Compound; Symmetry; Method; Result
Bi2Cu2O2TeS; P4mm; r²SCAN; "electron effective mass in the ab plane 0.26 mₑ; m_e*[001] 11 mₑ"
TaPd7; I4/mmm; r²SCAN; "tantalum electric field gradient (V_zz) -3.58 ×10²¹ V/m²; asymmetry parameter η of the Ta EFG tensor 0.00; magnitude of C_Q(Ta) 274 MHz; frequency of the uppermost Ta NQR line 58.7 MHz"
Ta3SeI4Br3; P3m1; r2SCAN+rVV10; "effective mass of holes in the a–b plane 6.4 mₑ; effective hole mass along the crystallographic c axis 7.7 mₑ"
Zr4In; Imma; r²SCAN; "indium electric field gradient (V_zz) -1.21 ×10²¹ V/m²; asymmetry parameter η of the In EFG tensor 0.22; magnitude of C_Q(In) 22.7 MHz; frequency of the uppermost In NQR line 3.76 MHz"
Sr2NiZrO6; Fm-3m; HSE06; calculated E_g 2.2 eV
Ca4MgAl2Si3O14; P1; r²SCAN; "Pugh's ratio B/G 2.15; longitudinal speed of sound 7.35 km s⁻¹; transverse acoustic velocity 3.93 km s⁻¹; average speed of sound 4.39 km s⁻¹; Debye characteristic temperature 562 K; theoretical minimum κ_L 1.6 W/m-K"
YZrRu4; F-43m; r²SCAN; "imaginary dielectric function ε_2 (interband only) at 0.5 eV 129; imaginary dielectric function ε_2 (interband only) at 0.75 eV 62; imaginary dielectric function ε_2 (interband only) at 1 eV 62; imaginary dielectric function ε_2 (interband only) at 1.25 eV 62; imaginary dielectric function ε_2 (interband only) at 1.5 eV 58; imaginary dielectric function ε_2 (interband only) at 2 eV 53"
K2CuIBr6; I4/mmm; r2SCAN+rVV10 shifted to the HSE06 gap; "ordinary-ray index of refraction at a wavelength of 589 nm 1.52; refractive index along the c axis at 589 nm 2.90"